DFT results

Calculations on Co₃NiAlGe₃ [R3] with r2SCAN meta-GGA (remark: metallic, and in good metals electrons carry most of the heat) yield a B/G of 1.96, a speed of sound (longitudinal) of 6.08 km s⁻¹, a transverse speed of sound of 3.35 km s⁻¹, a vm of 3.73 km s⁻¹, a θ_Debye of 486 K and an amorphous limit of the lattice thermal conductivity of 1.4 W/mK.

With r2SCAN meta-GGA, we obtain for La₅Si₃N [I4/mcm] a n(La 5d) per atom summed over filled states of 1.9, a lanthanum 5d band centre (filled states only, Fermi level at zero) of -2.11 eV, a n(La 4f) per atom summed over filled states of 0.2, a lanthanum 4f band centre (filled states only, Fermi level at zero) of -1.85 eV, a n(Si 3p) per atom summed over filled states of 3.0 and a silicon 3p band centre (filled states only, Fermi level at zero) of -1.84 eV.

Calculations on BaAsS₃ [Pna2₁] with r2SCAN+rVV10 yield a magnitude of the As quadrupole coupling constant of 59.3 MHz and a maximum arsenic nuclear quadrupole resonance (NQR) frequency of 32.5 MHz.

With r2SCAN meta-GGA, we obtain for LaCuAu₄In₂ [R3̄m] a n(Au 5d) per atom summed over filled states of 9.6, a gold 5d band centre (filled states only, Fermi level at zero) of -4.83 eV, a n(In 5s) per atom summed over filled states of 1.3, an indium 5s band centre (filled states only, Fermi level at zero) of -5.98 eV, a n(In 5p) per atom summed over filled states of 2.4 and an indium 5p band centre (filled states only, Fermi level at zero) of -3.43 eV.

Calculations on La₂CoMnO₆ [P2₁/c] with r2SCAN+U yield a mean Bader charge on lanthanum atoms of 2.16 e, a mean Bader charge on cobalt atoms of 1.42 e, a mean Bader charge on manganese atoms of 1.97 e and a mean Bader charge on oxygen atoms of -1.28 e.

Calculations on LaNbRh₂Bi₂ [Pmn2₁] with r2SCAN meta-GGA yield a n(La 5d) per atom summed over filled states of 2.3, a normalized first moment of the occupied La 5d projected density of states about the VBM of -2.07 eV, a n(La 4f) per atom summed over filled states of 0.2, a normalized first moment of the occupied La 4f projected density of states about the VBM of -1.81 eV, a n(Nb 4d) per atom summed over filled states of 4.0 and a normalized first moment of the occupied Nb 4d projected density of states about the VBM of -2.31 eV.

With r2SCAN meta-GGA, we obtain for Mo₄Mn₃ [P6/mmm] a main component Vzz of the EFG tensor at Mn of -1.89 ×10²¹ V/m², a (Vxx − Vyy)/Vzz at the Mn site of 0.37, a magnitude of the Mn quadrupole coupling constant of 15.1 MHz and a maximum manganese nuclear quadrupole resonance (NQR) frequency of 4.40 MHz.

With r2SCAN meta-GGA, we obtain for Ba₆Au₂In [Immm] a magnetization of 0.009 T and a spin polarization at the Fermi level of -6 %.

Calculations on La₈MgHf₄O₂₀ [Pm] with r2SCAN meta-GGA yield an enthalpy of formation of -3.61 eV atom⁻¹.

Calculations on KMoO₂(PO₄) [Fddd] with HSE06 hybrid DFT yield a computed smallest direct gap of 4.38 eV and a computed electronic band gap Eg with SOC included of 4.38 eV.

With r2SCAN meta-GGA, we obtain for CeScSi [I4/mmm] a magnetization of 0.32 T and a spin polarization at the Fermi level of 83 %.

Calculations on NiZnGa4 [P4/mcc] with r2SCAN meta-GGA yield a ρλ figure of merit along the worst transport axis of 9.55 ×10⁻¹⁶ Ω m².

Calculations on MnSnSe₄ [C2/m] with r2SCAN+rVV10 yield a nearest-neighbour Mn–Se distance of 2.52 Å and a nearest-neighbour Sn–Se distance of 2.68 Å.

Calculations on Pd₈AlTe₂ [C2/m] with r2SCAN meta-GGA yield a reflectance at 450 nm of 48 %, a reflectance at 550 nm of 53 %, a reflectance at 633 nm of 56 % and a reflectance at 650 nm of 56 %.

Calculations on NiSiAsP₂ [Cm] with r2SCAN meta-GGA yield a shear modulus of 62.8 GPa, a Young's modulus of elasticity of 159 GPa, a Poisson's ratio of 0.27, a density ρ of 4.55 g/cc, an inverse volume compressibility of 113 GPa and a universal anisotropy of 0.58.

With r2SCAN meta-GGA, we obtain for Pr₃Pt₂ [R3̄] a free-carrier plasma energy without interband screening of 2.09 eV, a lowest plasmon energy of 11.45 eV, a plasmonic FOM (−Re ε/Im ε) at 633 nm of 0.40, a solar energy absorption of an opaque layer of 40 %, a visible light transmission (VLT) through a 10 nm film of 31 % and an energy width ΔE of the hyperbolic window of 0.00 eV.